DFT results

PBEsol run on orthorhombic ZrHf3O8 (Immm) finished: direction-averaged hole mass mh (harmonic mean) = 1.943 m_0
LDA run on ScGe2SbS5 (P3m1) finished: direction-averaged hole mass mh (harmonic mean) = 0.408 m_0
r2SCAN run on rhombohedral InAlP2 (R3m), +1% (0001) biaxial strain finished: direction-averaged hole mass mh (harmonic mean) = 0.333 m_0
GLLB-SC run on tetragonal Ba2PbSnO6 (I4/m), at 6 GPa (remark: doubtful) finished: direction-averaged hole mass mh (harmonic mean) = 0.628 m_0
PBEsol run on Li2CdSiSe4 (I-4) finished: direction-averaged hole mass mh (harmonic mean) = 0.910 m_0
rev-vdW-DF2 run on trigonal WMoTe4 (P-3m1), +1.5% (0001) biaxial strain finished: direction-averaged hole mass mh (harmonic mean) = 1.376 m_0, E_strain = 5.121 meV/atom, ⟨σ∥⟩ (tension positive) = 2.172 GPa
PBEsol run on monoclinic InGa2AlAs4 (Pm), +2.4% [010] uniaxial strain, lateral dimensions fixed (remark: doubtful: the gap is so narrow that the bands may be inverted) finished: direction-averaged hole mass mh (harmonic mean) = 0.060 m_0
PBEsol run on orthorhombic KNaTaNbO6 (Pmmm), -2.4% biaxial strain parallel to (100), zero out-of-plane strain (remark: doubtful) finished: direction-averaged hole mass mh (harmonic mean) = 1.481 m_0